Relaxed structures from a DFT study of PtCl2(CO)2 adsorbed on Si-terminated PtSi(011) (axes b < a < c) precovered with 2.5 H per nm²

They can include metastable forms and reference structures, such as a clean host or a free molecule. Learned potentials proposed many of the starting structures, and made any amorphous part.

A slab (C2Cl2H4O2Pt49Si48), relaxed in rev-vdW-DF2 with the first 48 atoms held:
107
Lattice="13.2958 0 0 -5.9615 11.8844 0 0 0 25" pbc="T T F"
Si 6.135 1.099 6
Si 12.101 1.52 6
Si 1.321 4.07 6
Si 7.286 4.491 6
Si -3.494 7.041 6
Si 2.472 7.462 6
Si 4.988 10.012 6
Si -2.342 10.433 6
Pt 3.877 0.831 6.859
Pt 8.06 2.352 6.859
Pt -0.938 3.802 6.859
Pt 3.245 5.323 6.859
Pt 7.544 6.773 6.859
Pt -1.569 8.294 6.859
Pt 2.729 9.744 6.859
Pt 6.912 11.265 6.859
Pt 10.164 0.376 7.21
Pt 1.167 1.826 7.21
Pt 5.35 3.347 7.21
Pt 9.648 4.797 7.21
Pt 0.535 6.318 7.21
Pt 4.834 7.768 7.21
Pt -4.279 9.289 7.21
Pt 0.019 10.739 7.21
Si 7.906 0.108 8.069
Si 10.422 2.658 8.069
Si 3.091 3.079 8.069
Si 5.607 5.629 8.069
Si -1.723 6.051 8.069
Si 0.793 8.601 8.069
Si 6.758 9.022 8.069
Si -4.021 11.572 8.069
Si 4.608 0.151 9.099
Si 7.124 2.701 9.099
Si -0.206 3.122 9.099
Si 2.31 5.672 9.099
Si 8.275 6.093 9.099
Si -2.505 8.643 9.099
Si 3.461 9.065 9.099
Si 5.977 11.615 9.099
Pt 0.567 0.984 9.958
Pt 4.866 2.433 9.958
Pt 9.049 3.955 9.958
Pt 0.051 5.405 9.958
Pt 4.234 6.926 9.958
Pt 8.533 8.376 9.958
Pt -0.58 9.897 9.958
Pt 3.719 11.347 9.958
Pt 11.178 1.964 10.247
Pt 2.134 3.446 10.249
Pt 6.374 4.92 10.25
Pt 6.943 0.469 10.264
Pt -2.683 6.414 10.269
Pt 1.548 7.904 10.259
Pt 5.794 9.383 10.257
Pt -3.281 10.87 10.292
Si 6.533 7.233 11.048
Si 2.868 1.294 11.069
Si 8.937 1.642 11.111
Si -1.977 4.267 11.096
Si 4.133 4.617 11.068
Si -0.69 7.59 11.116
Si 1.694 10.208 11.104
Si 7.767 10.561 11.142
Si -0.406 1.21 12.299
Si 5.557 1.621 12.296
Si 8.085 4.153 12.279
Si 0.71 4.607 12.284
Si 3.265 7.145 12.297
Si 9.25 7.553 12.276
Si -1.554 10.108 12.282
Si 4.421 10.528 12.302
Pt 10.55 0.961 12.985
Pt 1.587 2.425 13.002
Pt 5.72 3.929 13.024
Pt 0.921 6.904 13.025
Pt 5.266 8.336 13.022
Pt 3.617 0.399 13.145
Pt 10.047 5.374 13.105
Pt 7.269 6.322 13.107
Pt -3.897 9.837 13.134
Pt 0.422 11.318 13.095
Pt 7.846 1.902 13.222
Pt -1.239 3.376 13.168
Pt 3.036 4.86 13.152
Pt -1.768 7.848 13.236
Pt 2.45 9.312 13.171
Pt 6.763 10.819 13.303
Si 1.397 0.222 14.095
Si 3.838 2.714 14.103
Si -0.987 5.688 14.117
Si 5 6.076 14.091
Si 7.516 8.556 14.078
Si 0.176 9.069 14.148
Si 2.689 11.635 14.099
Si 9.789 3.109 14.158
H 4.071 2.53 15.568
H -0.684 5.485 15.566
H 4.73 6.256 15.551
H 2.963 11.458 15.555
C 1.279 0.701 15.995
Cl 7.719 7.97 16.107
Cl 5.909 11.072 16.054
O 1.547 1.7 16.573
Pt -5.188 10.793 16.761
C -3.524 10.484 17.518
O -2.491 10.298 17.986

A slab (C2Cl2H4O2Pt49Si48), relaxed in rev-vdW-DF2 with the first 48 atoms held:
107
Lattice="13.2958 0 0 -5.9615 11.8844 0 0 0 25" pbc="T T F"
Si 6.135 1.099 6
Si 12.101 1.52 6
Si 1.321 4.07 6
Si 7.286 4.491 6
Si -3.494 7.041 6
Si 2.472 7.462 6
Si 4.988 10.012 6
Si -2.342 10.433 6
Pt 3.877 0.831 6.859
Pt 8.06 2.352 6.859
Pt -0.938 3.802 6.859
Pt 3.245 5.323 6.859
Pt 7.544 6.773 6.859
Pt -1.569 8.294 6.859
Pt 2.729 9.744 6.859
Pt 6.912 11.265 6.859
Pt 10.164 0.376 7.21
Pt 1.167 1.826 7.21
Pt 5.35 3.347 7.21
Pt 9.648 4.797 7.21
Pt 0.535 6.318 7.21
Pt 4.834 7.768 7.21
Pt -4.279 9.289 7.21
Pt 0.019 10.739 7.21
Si 7.906 0.108 8.069
Si 10.422 2.658 8.069
Si 3.091 3.079 8.069
Si 5.607 5.629 8.069
Si -1.723 6.051 8.069
Si 0.793 8.601 8.069
Si 6.758 9.022 8.069
Si -4.021 11.572 8.069
Si 4.608 0.151 9.099
Si 7.124 2.701 9.099
Si -0.206 3.122 9.099
Si 2.31 5.672 9.099
Si 8.275 6.093 9.099
Si -2.505 8.643 9.099
Si 3.461 9.065 9.099
Si 5.977 11.615 9.099
Pt 0.567 0.984 9.958
Pt 4.866 2.433 9.958
Pt 9.049 3.955 9.958
Pt 0.051 5.405 9.958
Pt 4.234 6.926 9.958
Pt 8.533 8.376 9.958
Pt -0.58 9.897 9.958
Pt 3.719 11.347 9.958
Pt 2.124 3.44 10.24
Pt -2.68 6.403 10.247
Pt 1.545 7.878 10.249
Pt 5.792 9.396 10.243
Pt 6.957 0.442 10.308
Pt 11.178 1.966 10.257
Pt 6.348 4.941 10.277
Pt -3.268 10.877 10.254
Si 2.846 1.3 11.083
Si 8.941 1.646 11.12
Si -1.956 4.26 11.103
Si 6.521 7.249 11.069
Si -0.699 7.609 11.053
Si 1.733 10.173 11.146
Si 7.785 10.568 11.102
Si 4.092 4.621 11.152
Si -0.385 1.228 12.293
Si 5.576 1.611 12.29
Si 8.072 4.168 12.261
Si 0.786 4.62 12.303
Si 3.289 7.189 12.293
Si 9.175 7.59 12.262
Si -1.56 10.141 12.264
Si 4.428 10.585 12.297
Pt 10.571 1.013 13.013
Pt 1.608 2.42 13.048
Pt 10.028 5.385 13.033
Pt 0.969 6.991 12.997
Pt 5.293 8.368 13
Pt -3.912 9.899 13.006
Pt 5.745 3.929 13.054
Pt 7.284 6.34 13.13
Pt -1.842 7.869 13.113
Pt 3.595 0.412 13.157
Pt 7.844 1.919 13.226
Pt -1.183 3.413 13.199
Pt 6.714 10.837 13.215
Pt 0.37 11.308 13.212
Pt 3.105 4.903 13.316
Pt 2.491 9.425 13.259
Si -1.001 5.752 13.988
Si 1.318 0.167 14.144
Si 3.894 2.683 14.096
Si 9.812 3.154 14.139
Si 5.091 6.132 14.147
Si 7.503 8.665 14.105
Si 0.085 9.022 14.134
Si 2.687 11.723 14.158
H 4.082 2.499 15.567
H 4.923 6.311 15.615
H 7.76 8.477 15.566
H 3.041 11.612 15.601
Pt 0.963 7.412 15.747
Cl 3.219 8.747 15.663
Cl 2.266 5.127 15.774
C -0.667 6.114 15.844
O -1.173 5.766 16.86
C 0.704 8.099 17.495
O 0.515 8.6 18.507

A slab (C2Cl2H4O2Pt49Si48), relaxed in rev-vdW-DF2 with the first 48 atoms held:
107
Lattice="13.2958 0 0 -5.9615 11.8844 0 0 0 25" pbc="T T F"
Si 6.135 1.099 6
Si 12.101 1.52 6
Si 1.321 4.07 6
Si 7.286 4.491 6
Si -3.494 7.041 6
Si 2.472 7.462 6
Si 4.988 10.012 6
Si -2.342 10.433 6
Pt 3.877 0.831 6.859
Pt 8.06 2.352 6.859
Pt -0.938 3.802 6.859
Pt 3.245 5.323 6.859
Pt 7.544 6.773 6.859
Pt -1.569 8.294 6.859
Pt 2.729 9.744 6.859
Pt 6.912 11.265 6.859
Pt 10.164 0.376 7.21
Pt 1.167 1.826 7.21
Pt 5.35 3.347 7.21
Pt 9.648 4.797 7.21
Pt 0.535 6.318 7.21
Pt 4.834 7.768 7.21
Pt -4.279 9.289 7.21
Pt 0.019 10.739 7.21
Si 7.906 0.108 8.069
Si 10.422 2.658 8.069
Si 3.091 3.079 8.069
Si 5.607 5.629 8.069
Si -1.723 6.051 8.069
Si 0.793 8.601 8.069
Si 6.758 9.022 8.069
Si -4.021 11.572 8.069
Si 4.608 0.151 9.099
Si 7.124 2.701 9.099
Si -0.206 3.122 9.099
Si 2.31 5.672 9.099
Si 8.275 6.093 9.099
Si -2.505 8.643 9.099
Si 3.461 9.065 9.099
Si 5.977 11.615 9.099
Pt 0.567 0.984 9.958
Pt 4.866 2.433 9.958
Pt 9.049 3.955 9.958
Pt 0.051 5.405 9.958
Pt 4.234 6.926 9.958
Pt 8.533 8.376 9.958
Pt -0.58 9.897 9.958
Pt 3.719 11.347 9.958
Pt 2.139 3.442 10.246
Pt 6.367 4.921 10.248
Pt 6.944 0.471 10.269
Pt 11.179 1.959 10.252
Pt -2.687 6.418 10.27
Pt 1.545 7.905 10.26
Pt 5.792 9.389 10.259
Pt -3.284 10.867 10.289
Si 6.529 7.236 11.049
Si 2.868 1.291 11.097
Si 8.936 1.644 11.079
Si -1.963 4.271 11.072
Si 4.134 4.602 11.086
Si -0.693 7.593 11.119
Si 1.693 10.209 11.106
Si 7.764 10.566 11.146
Si -0.449 1.216 12.29
Si 5.529 1.637 12.274
Si 8.062 4.159 12.296
Si 0.682 4.629 12.283
Si 3.249 7.157 12.295
Si 9.24 7.566 12.273
Si -1.57 10.125 12.287
Si 4.407 10.545 12.314
Pt 10.51 0.981 13.014
Pt 1.545 2.442 12.958
Pt 0.906 6.915 13.041
Pt 5.256 8.348 13.02
Pt 5.708 3.942 13.065
Pt 10.034 5.375 13.07
Pt 7.26 6.335 13.117
Pt -3.899 9.849 13.132
Pt 0.407 11.325 13.086
Pt 3.618 0.414 13.196
Pt 7.82 1.897 13.164
Pt -1.258 3.389 13.158
Pt 3.014 4.864 13.157
Pt -1.773 7.853 13.234
Pt 2.438 9.319 13.174
Pt 6.755 10.833 13.309
Si 1.383 0.243 14.085
Si 3.805 2.712 14.125
Si 9.781 3.12 14.13
Si -1.016 5.688 14.123
Si 4.983 6.098 14.086
Si 7.507 8.572 14.076
Si 0.162 9.09 14.149
Si 2.669 11.647 14.106
H 4.711 6.263 15.546
H 9.508 3.254 15.596
H -0.704 5.489 15.571
H 2.93 11.452 15.564
C 1.301 0.717 15.991
Cl 5.903 11.1 16.047
Cl 7.71 7.99 16.108
O 1.597 1.703 16.576
Pt -5.196 10.815 16.751
C -3.535 10.495 17.515
O -2.507 10.301 17.988

A slab (C2Cl2H4O2Pt49Si48), relaxed in rev-vdW-DF2 with the first 48 atoms held:
107
Lattice="13.2958 0 0 -5.9615 11.8844 0 0 0 25" pbc="T T F"
Si 6.135 1.099 6
Si 12.101 1.52 6
Si 1.321 4.07 6
Si 7.286 4.491 6
Si -3.494 7.041 6
Si 2.472 7.462 6
Si 4.988 10.012 6
Si -2.342 10.433 6
Pt 3.877 0.831 6.859
Pt 8.06 2.352 6.859
Pt -0.938 3.802 6.859
Pt 3.245 5.323 6.859
Pt 7.544 6.773 6.859
Pt -1.569 8.294 6.859
Pt 2.729 9.744 6.859
Pt 6.912 11.265 6.859
Pt 10.164 0.376 7.21
Pt 1.167 1.826 7.21
Pt 5.35 3.347 7.21
Pt 9.648 4.797 7.21
Pt 0.535 6.318 7.21
Pt 4.834 7.768 7.21
Pt -4.279 9.289 7.21
Pt 0.019 10.739 7.21
Si 7.906 0.108 8.069
Si 10.422 2.658 8.069
Si 3.091 3.079 8.069
Si 5.607 5.629 8.069
Si -1.723 6.051 8.069
Si 0.793 8.601 8.069
Si 6.758 9.022 8.069
Si -4.021 11.572 8.069
Si 4.608 0.151 9.099
Si 7.124 2.701 9.099
Si -0.206 3.122 9.099
Si 2.31 5.672 9.099
Si 8.275 6.093 9.099
Si -2.505 8.643 9.099
Si 3.461 9.065 9.099
Si 5.977 11.615 9.099
Pt 0.567 0.984 9.958
Pt 4.866 2.433 9.958
Pt 9.049 3.955 9.958
Pt 0.051 5.405 9.958
Pt 4.234 6.926 9.958
Pt 8.533 8.376 9.958
Pt -0.58 9.897 9.958
Pt 3.719 11.347 9.958
Pt 2.129 3.433 10.238
Pt -2.686 6.407 10.249
Pt 5.79 9.399 10.246
Pt 6.957 0.446 10.317
Pt 11.185 1.962 10.264
Pt 6.344 4.94 10.278
Pt 1.541 7.883 10.252
Pt -3.27 10.88 10.258
Si 2.846 1.301 11.115
Si 8.944 1.648 11.081
Si -1.943 4.266 11.086
Si 6.518 7.249 11.071
Si -0.704 7.613 11.054
Si 7.784 10.571 11.106
Si 4.095 4.609 11.155
Si 1.729 10.175 11.153
Si -0.421 1.242 12.286
Si 5.531 1.619 12.273
Si 8.047 4.167 12.279
Si 0.76 4.637 12.296
Si 3.267 7.194 12.284
Si 9.169 7.596 12.261
Si -1.583 10.156 12.273
Si 4.418 10.596 12.305
Pt 10.537 1.025 13.047
Pt 1.57 2.437 13.015
Pt 10.014 5.377 13.012
Pt 0.947 7.006 13.006
Pt 5.28 8.368 13
Pt -3.925 9.906 13.018
Pt 5.731 3.934 13.095
Pt 7.277 6.351 13.142
Pt -1.848 7.867 13.113
Pt 3.581 0.42 13.202
Pt 7.816 1.897 13.153
Pt -1.205 3.427 13.198
Pt 6.701 10.85 13.214
Pt 0.361 11.304 13.196
Pt 3.08 4.906 13.286
Pt 2.49 9.433 13.269
Si -1.024 5.747 14
Si 9.797 3.151 14.115
Si 5.069 6.135 14.138
Si 7.487 8.678 14.107
Si 0.074 9.039 14.138
Si 1.296 0.181 14.161
Si 3.882 2.675 14.167
Si 2.671 11.735 14.172
H 9.476 3.302 15.568
H 4.899 6.291 15.608
H 7.749 8.486 15.567
H 2.984 11.621 15.626
Cl 3.21 8.742 15.664
Cl 2.219 5.1 15.762
Pt 0.945 7.415 15.753
C -0.686 6.127 15.857
O -1.206 5.791 16.87
C 0.711 8.096 17.508
O 0.548 8.591 18.527

A slab (C2Cl2H4O2Pt49Si48), relaxed in rev-vdW-DF2 with the first 48 atoms held:
107
Lattice="13.2958 0 0 -5.9615 11.8844 0 0 0 25" pbc="T T F"
Si 6.135 1.099 6
Si 12.101 1.52 6
Si 1.321 4.07 6
Si 7.286 4.491 6
Si -3.494 7.041 6
Si 2.472 7.462 6
Si 4.988 10.012 6
Si -2.342 10.433 6
Pt 3.877 0.831 6.859
Pt 8.06 2.352 6.859
Pt -0.938 3.802 6.859
Pt 3.245 5.323 6.859
Pt 7.544 6.773 6.859
Pt -1.569 8.294 6.859
Pt 2.729 9.744 6.859
Pt 6.912 11.265 6.859
Pt 10.164 0.376 7.21
Pt 1.167 1.826 7.21
Pt 5.35 3.347 7.21
Pt 9.648 4.797 7.21
Pt 0.535 6.318 7.21
Pt 4.834 7.768 7.21
Pt -4.279 9.289 7.21
Pt 0.019 10.739 7.21
Si 7.906 0.108 8.069
Si 10.422 2.658 8.069
Si 3.091 3.079 8.069
Si 5.607 5.629 8.069
Si -1.723 6.051 8.069
Si 0.793 8.601 8.069
Si 6.758 9.022 8.069
Si -4.021 11.572 8.069
Si 4.608 0.151 9.099
Si 7.124 2.701 9.099
Si -0.206 3.122 9.099
Si 2.31 5.672 9.099
Si 8.275 6.093 9.099
Si -2.505 8.643 9.099
Si 3.461 9.065 9.099
Si 5.977 11.615 9.099
Pt 0.567 0.984 9.958
Pt 4.866 2.433 9.958
Pt 9.049 3.955 9.958
Pt 0.051 5.405 9.958
Pt 4.234 6.926 9.958
Pt 8.533 8.376 9.958
Pt -0.58 9.897 9.958
Pt 3.719 11.347 9.958
Pt 6.36 4.936 10.246
Pt 6.936 0.462 10.256
Pt 11.166 1.958 10.276
Pt 2.137 3.438 10.262
Pt -2.692 6.417 10.259
Pt 1.552 7.902 10.266
Pt 5.797 9.386 10.27
Pt -3.258 10.871 10.269
Si 2.86 1.296 11.121
Si 8.913 1.655 11.1
Si -1.957 4.272 11.073
Si 4.126 4.608 11.119
Si 6.502 7.237 11.102
Si -0.695 7.59 11.076
Si 1.717 10.205 11.071
Si 7.797 10.558 11.081
Si -0.425 1.199 12.281
Si 5.539 1.622 12.278
Si 8.076 4.183 12.303
Si 0.717 4.615 12.295
Si 3.254 7.135 12.291
Si 9.192 7.583 12.298
Si -1.597 10.14 12.292
Si 4.405 10.527 12.274
Pt 1.546 2.416 13.034
Pt 5.735 3.946 12.993
Pt 0.895 6.917 13.042
Pt 0.419 11.294 13.032
Pt 10.536 0.959 13.076
Pt -1.227 3.376 13.144
Pt 10.05 5.388 13.051
Pt 5.222 8.342 13.101
Pt -3.924 9.889 13.066
Pt 3.596 0.424 13.222
Pt 7.865 1.898 13.22
Pt 3.015 4.861 13.21
Pt 7.245 6.353 13.174
Pt -1.785 7.846 13.17
Pt 2.45 9.312 13.162
Pt 6.696 10.807 13.172
Si 2.699 11.593 14.049
Si 1.317 0.165 14.12
Si 3.828 2.709 14.135
Si 9.845 3.15 14.127
Si -0.999 5.682 14.109
Si 7.482 8.662 14.128
Si 0.17 9.057 14.089
Si 4.973 6.084 14.169
H 1.019 0.343 15.575
H 9.579 3.321 15.587
H -0.73 5.487 15.568
H 7.75 8.452 15.584
Cl 6.932 2.005 15.958
C 3.196 11.321 15.965
Cl -0.201 9.224 16.131
O 4.177 10.758 16.319
Pt 7.763 0.245 17.175
C 2.193 10.934 18.533
O 2.428 10.208 19.392

A slab (C2Cl2H4O2Pt49Si48), relaxed in rev-vdW-DF2 with the first 48 atoms held:
107
Lattice="13.2958 0 0 -5.9615 11.8844 0 0 0 25" pbc="T T F"
Si 6.135 1.099 6
Si 12.101 1.52 6
Si 1.321 4.07 6
Si 7.286 4.491 6
Si -3.494 7.041 6
Si 2.472 7.462 6
Si 4.988 10.012 6
Si -2.342 10.433 6
Pt 3.877 0.831 6.859
Pt 8.06 2.352 6.859
Pt -0.938 3.802 6.859
Pt 3.245 5.323 6.859
Pt 7.544 6.773 6.859
Pt -1.569 8.294 6.859
Pt 2.729 9.744 6.859
Pt 6.912 11.265 6.859
Pt 10.164 0.376 7.21
Pt 1.167 1.826 7.21
Pt 5.35 3.347 7.21
Pt 9.648 4.797 7.21
Pt 0.535 6.318 7.21
Pt 4.834 7.768 7.21
Pt -4.279 9.289 7.21
Pt 0.019 10.739 7.21
Si 7.906 0.108 8.069
Si 10.422 2.658 8.069
Si 3.091 3.079 8.069
Si 5.607 5.629 8.069
Si -1.723 6.051 8.069
Si 0.793 8.601 8.069
Si 6.758 9.022 8.069
Si -4.021 11.572 8.069
Si 4.608 0.151 9.099
Si 7.124 2.701 9.099
Si -0.206 3.122 9.099
Si 2.31 5.672 9.099
Si 8.275 6.093 9.099
Si -2.505 8.643 9.099
Si 3.461 9.065 9.099
Si 5.977 11.615 9.099
Pt 0.567 0.984 9.958
Pt 4.866 2.433 9.958
Pt 9.049 3.955 9.958
Pt 0.051 5.405 9.958
Pt 4.234 6.926 9.958
Pt 8.533 8.376 9.958
Pt -0.58 9.897 9.958
Pt 3.719 11.347 9.958
Pt 2.114 3.436 10.239
Pt 5.79 9.395 10.24
Pt 6.965 0.443 10.313
Pt 11.19 1.964 10.266
Pt 6.342 4.942 10.275
Pt -2.679 6.406 10.255
Pt 1.543 7.881 10.253
Pt -3.268 10.878 10.254
Si 2.842 1.302 11.08
Si 8.952 1.646 11.084
Si -1.937 4.263 11.097
Si 4.087 4.617 11.143
Si 6.507 7.248 11.082
Si -0.696 7.609 11.062
Si 7.781 10.573 11.1
Si 1.732 10.171 11.152
Si -0.403 1.245 12.291
Si 5.555 1.601 12.28
Si 8.085 4.159 12.285
Si 0.784 4.627 12.303
Si 3.292 7.198 12.266
Si 9.189 7.591 12.261
Si -1.556 10.133 12.267
Si 4.43 10.606 12.305
Pt 5.752 3.93 13.039
Pt 10.034 5.379 13.028
Pt 0.984 6.987 13.005
Pt 5.3 8.388 13.023
Pt -3.91 9.905 12.992
Pt 10.555 1.027 13.055
Pt 1.597 2.426 13.054
Pt 7.292 6.348 13.148
Pt -1.832 7.859 13.127
Pt 3.588 0.408 13.153
Pt 7.831 1.886 13.161
Pt -1.176 3.432 13.208
Pt 6.712 10.859 13.218
Pt 0.377 11.291 13.21
Pt 3.099 4.904 13.297
Pt 2.514 9.422 13.259
Si -0.99 5.751 14.016
Si 1.315 0.181 14.149
Si 3.874 2.683 14.086
Si 9.826 3.149 14.122
Si 5.072 6.143 14.085
Si 7.521 8.698 14.094
Si 0.098 9.015 14.138
Si 2.689 11.723 14.175
H 7.776 8.481 15.549
H 4.096 2.515 15.554
H 9.488 3.301 15.571
H 2.998 11.601 15.629
Cl 3.306 8.719 15.657
Pt 1.006 7.43 15.75
Cl 2.393 5.234 15.857
C -0.623 6.127 15.866
O -1.111 5.779 16.891
C 0.756 8.138 17.492
O 0.574 8.65 18.5
